compound; symmetry; case; method; WF [eV]
Gd2C; R-3m; (10-17) surface; r2SCAN+rVV10; 2.8